r2SCAN run on glassy In2O3, O atom (bonded to 3 In; to 4 In without the defect; 2.53 Å from the defect) at an O vacancy with one H 2.6 Å away (charge -1; as H on metal; the missing O was bonded to 4 In; the metals nearest to the vacant site are In at 1.8 Å, In at 2.1 Å, In at 2.3 Å, In at 3.0 Å and In at 3.9 Å) (remark: not checked against measurements; a learned potential made the glass; it may ionize in a larger cell; metals trap two of the electrons, and in HSE06 such forms are almost never as stable as charge +1; without the cell's charged background, about 0.2 eV higher per unit of positive charge; with the core hole its sign may differ) finished: initial-state O 1s binding-energy shift (relative to its element's mean in the defect-free film) = -0.03 eV, initial-state O 1s binding-energy shift (relative to the same atom without the defect) = -0.40 eV
r2SCAN run on amorphous indium gallium oxide with an atomic In:Ga ratio of 1:5, O atom (bonded to 3 Ga; 3.83 Å from the defect) at an O vacancy (charge +2; the missing O was bonded to 1 In and 2 Ga; nearest metals Ga at 1.9 Å, In at 2.2 Å, Ga at 2.3 Å, Ga at 3.2 Å and Ga at 3.3 Å) (remark: not checked against measurements; a learned potential made the glass; without the cell's charged background, about 0.2 eV higher per unit of positive charge; with the core hole its sign may differ) finished: initial-state O 1s binding-energy shift (relative to its element's mean in the defect-free film) = 0.84 eV, initial-state O 1s binding-energy shift (relative to the same atom without the defect) = 0.14 eV
r2SCAN run on amorphous indium gallium oxide with an atomic In:Ga ratio of 2:1, O atom (bonded to 2 In and 1 Ga; 3.64 Å from the defect) at interstitial H (charge -1; as H on metal; nearest metals In at 1.8 Å, Ga at 2.5 Å, Ga at 2.8 Å, Ga at 2.9 Å and Ga at 3.0 Å) (remark: not checked against measurements; a learned potential made the glass; usually not the lowest form at this charge; includes a lasting rearrangement of the glass; without the cell's charged background, about 0.2 eV higher per unit of positive charge; with the core hole its sign may differ) finished: initial-state O 1s binding-energy shift (relative to its element's mean in the defect-free film) = 0.27 eV, initial-state O 1s binding-energy shift (relative to the same atom without the defect) = 0.09 eV
r2SCAN run on amorphous InGaZnO4 of low density (5.53 g/cm³), O atom (bonded to 1 Ga and 2 Zn; 2.90 Å from the defect) at two interstitial H from a split H2 (charge 0; as one H on metal and a hydroxyl; the metals nearest to either H are Zn at 1.6 Å, Ga at 2.4 Å, Zn at 2.5 Å, Ga at 2.6 Å and Zn at 2.7 Å) (remark: not checked against measurements; a learned potential made the glass; with the core hole its sign may differ) finished: initial-state O 1s binding-energy shift (relative to its element's mean in the defect-free film) = -0.84 eV, initial-state O 1s binding-energy shift (relative to the same atom without the defect) = -0.03 eV
r2SCAN run on amorphous indium zinc oxide with an atomic In:Zn ratio of 1:2, O atom (bonded to 1 In and 3 Zn; 2.89 Å from the defect) at an O vacancy holding one H (charge +1; as H on metal; the missing O was bonded to 4 Zn; nearest metals Zn at 1.9 Å, Zn at 1.9 Å, Zn at 2.0 Å, Zn at 2.5 Å and Zn at 3.5 Å) (remark: not checked against measurements; a learned potential made the glass; without the cell's charged background, about 0.2 eV higher per unit of positive charge; with the core hole its sign may differ) finished: initial-state O 1s binding-energy shift (relative to its element's mean in the defect-free film) = -0.32 eV, initial-state O 1s binding-energy shift (relative to the same atom without the defect) = -0.01 eV
r2SCAN run on amorphous indium gallium oxide with an atomic In:Ga ratio of 3:1, O atom (bonded to 4 In; 3.56 Å from the defect) (the higher in shift of 2 such) at an O vacancy (charge 0; the missing O was bonded to 2 In and 1 Ga; nearest metals In at 1.9 Å, In at 2.1 Å, Ga at 2.1 Å, In at 3.4 Å and In at 3.5 Å) (remark: not checked against measurements; a learned potential made the glass; it may ionize in a larger cell; with the core hole its sign may differ) finished: initial-state O 1s binding-energy shift (relative to its element's mean in the defect-free film) = 0.03 eV, initial-state O 1s binding-energy shift (relative to the same atom without the defect) = -0.02 eV
r2SCAN run on amorphous In-Zn oxide (In:Zn = 5:1), O atom (bonded to 4 In; 3.95 Å from the defect) at an O vacancy holding two H (charge +2; as one H on metal and a hydroxyl; the missing O was bonded to 3 In; nearest metals In at 1.9 Å, In at 2.2 Å, In at 2.7 Å, In at 3.1 Å and In at 3.3 Å) (remark: not checked against measurements; a learned potential made the glass; without the cell's charged background, about 0.2 eV higher per unit of positive charge; with the core hole its sign may differ) finished: initial-state O 1s binding-energy shift (relative to its element's mean in the defect-free film) = 0.18 eV, initial-state O 1s binding-energy shift (relative to the same atom without the defect) = 0.23 eV
r2SCAN run on amorphous gallium zinc oxide with an atomic Ga:Zn ratio of 1:1, O atom (bonded to 3 Ga; 2.37 Å from the defect) at an O vacancy holding one H (charge -1; as H on metal; the missing O was bonded to 2 Ga and 1 Zn; nearest metals Ga at 1.4 Å, Ga at 2.0 Å, Zn at 2.0 Å, Ga at 3.3 Å and Ga at 3.5 Å) (remark: not checked against measurements; a learned potential made the glass; metals trap two of the electrons; includes a lasting rearrangement of the glass; without the cell's charged background, about 0.2 eV higher per unit of positive charge; with the core hole its sign may differ) finished: initial-state O 1s binding-energy shift (relative to its element's mean in the defect-free film) = 0.38 eV, initial-state O 1s binding-energy shift (relative to the same atom without the defect) = 0.10 eV
r2SCAN run on amorphous indium gallium zinc oxide with an atomic ratio of In:Ga:Zn = 3:2:1, O atom (bonded to 2 In, 1 Ga and 1 Zn; 3.15 Å from the defect) at an O vacancy holding one H (charge -1; as H on metal; the missing O was bonded to 1 In, 2 Ga and 1 Zn; nearest metals Ga at 1.8 Å, In at 1.9 Å, Ga at 2.3 Å, Zn at 2.3 Å and Ga at 3.5 Å) (remark: not checked against measurements; a learned potential made the glass; metals trap two of the electrons, and in HSE06 such forms are almost never as stable as charge +1; without the cell's charged background, about 0.2 eV higher per unit of positive charge; with the core hole its sign may differ) finished: initial-state O 1s binding-energy shift (relative to its element's mean in the defect-free film) = -0.14 eV, initial-state O 1s binding-energy shift (relative to the same atom without the defect) = -0.07 eV
r2SCAN run on amorphous indium zinc oxide with an atomic In:Zn ratio of 1:1, O atom (bonded to 2 In and 2 Zn; 3.00 Å from the defect) at an O vacancy holding two H (charge +2; as one H on metal and a hydroxyl; the missing O was bonded to 3 In and 1 Zn; nearest metals Zn at 1.8 Å, In at 2.2 Å, In at 2.3 Å, In at 2.8 Å and In at 3.0 Å) (remark: not checked against measurements; a learned potential made the glass; without the cell's charged background, about 0.2 eV higher per unit of positive charge; with the core hole its sign may differ) finished: initial-state O 1s binding-energy shift (relative to its element's mean in the defect-free film) = -0.13 eV, initial-state O 1s binding-energy shift (relative to the same atom without the defect) = 0.00 eV
r2SCAN run on amorphous In-Ga-Zn oxide (In:Ga:Zn = 1:3:2), O atom (bonded to 2 Ga and 1 Zn; 2.63 Å from the defect) at interstitial H (charge -1; as H on metal; nearest metals Zn at 1.8 Å, In at 2.0 Å, Zn at 2.6 Å, Ga at 2.8 Å and Ga at 2.9 Å) (remark: not checked against measurements; a learned potential made the glass; usually not the lowest form at this charge; without the cell's charged background, about 0.2 eV higher per unit of positive charge; with the core hole its sign may differ) finished: initial-state O 1s binding-energy shift (relative to its element's mean in the defect-free film) = 0.22 eV, initial-state O 1s binding-energy shift (relative to the same atom without the defect) = -0.21 eV
r2SCAN run on amorphous In-Ga-Zn oxide (In:Ga:Zn = 4:1:1), O atom (bonded to 1 In and 2 Ga; 3.75 Å from the defect) at interstitial H (charge -1; as H on metal; nearest metals Ga at 1.6 Å, Zn at 1.8 Å, In at 2.5 Å, Zn at 2.7 Å and Ga at 3.1 Å) (remark: not checked against measurements; a learned potential made the glass; usually not the lowest form at this charge; includes a lasting rearrangement of the glass; without the cell's charged background, about 0.2 eV higher per unit of positive charge; with the core hole its sign may differ) finished: initial-state O 1s binding-energy shift (relative to its element's mean in the defect-free film) = 0.31 eV, initial-state O 1s binding-energy shift (relative to the same atom without the defect) = 0.06 eV
r2SCAN run on amorphous indium zinc oxide with an atomic In:Zn ratio of 1:3, O atom (bonded to 4 Zn; 3.93 Å from the defect) at interstitial H (charge +1; as a hydroxyl; nearest metals Zn at 2.4 Å, Zn at 2.5 Å, Zn at 2.7 Å, In at 2.8 Å and Zn at 3.0 Å) (remark: not checked against measurements; a learned potential made the glass; without the cell's charged background, about 0.2 eV higher per unit of positive charge; with the core hole its sign may differ) finished: initial-state O 1s binding-energy shift (relative to its element's mean in the defect-free film) = 0.02 eV, initial-state O 1s binding-energy shift (relative to the same atom without the defect) = 0.02 eV
r2SCAN run on amorphous indium gallium zinc oxide with an atomic ratio of In:Ga:Zn = 1:4:1, O atom (bonded to 3 Ga and 1 Zn; 2.68 Å from the defect) at an O vacancy (charge +2; the missing O was bonded to 1 In, 1 Ga and 1 Zn; nearest metals Zn at 2.2 Å, In at 2.4 Å, Ga at 2.7 Å, Ga at 3.2 Å and Ga at 3.8 Å) (remark: not checked against measurements; a learned potential made the glass; without the cell's charged background, about 0.2 eV higher per unit of positive charge; with the core hole its sign may differ) finished: initial-state O 1s binding-energy shift (relative to its element's mean in the defect-free film) = 0.72 eV, initial-state O 1s binding-energy shift (relative to the same atom without the defect) = 0.48 eV
r2SCAN run on amorphous indium gallium zinc oxide with an atomic ratio of In:Ga:Zn = 3:1:1, O atom (bonded to 3 In and 1 Ga; to 2 In and 1 Ga without the defect; 2.40 Å from the defect) at interstitial H (charge -1; as a hydroxyl; nearest metals Ga at 2.4 Å, Ga at 2.4 Å, In at 3.0 Å, In at 3.0 Å and Zn at 3.3 Å) (remark: not checked against measurements; a learned potential made the glass; metals trap two of the electrons, and in HSE06 such forms are almost never as stable as charge +1; includes a lasting rearrangement of the glass; without the cell's charged background, about 0.2 eV higher per unit of positive charge; with the core hole its sign may differ) finished: initial-state O 1s binding-energy shift (relative to its element's mean in the defect-free film) = 0.22 eV, initial-state O 1s binding-energy shift (relative to the same atom without the defect) = 0.00 eV
r2SCAN run on amorphous indium gallium oxide with an atomic In:Ga ratio of 1:2, O atom (bonded to 3 Ga; to 1 In and 3 Ga without the defect; 3.55 Å from the defect) at an O vacancy (charge +2; the missing O was bonded to 1 In and 2 Ga; nearest metals Ga at 2.1 Å, Ga at 2.2 Å, In at 2.9 Å, In at 3.3 Å and Ga at 3.4 Å) (remark: not checked against measurements; a learned potential made the glass; without the cell's charged background, about 0.2 eV higher per unit of positive charge; with the core hole its sign may differ) finished: initial-state O 1s binding-energy shift (relative to its element's mean in the defect-free film) = 0.10 eV, initial-state O 1s binding-energy shift (relative to the same atom without the defect) = -0.08 eV